Simulation summary

[DFT-r2SCAN] (111)-oriented cubic IrPd12Pt12Cu7 surface (Pm-3m): adsorption energy of H2O by r2SCAN = -0.76 eV, adsorption energy of NH3 by r2SCAN = -1.59 eV, adsorption energy of H2O less that of NH3 by r2SCAN = 0.83 eV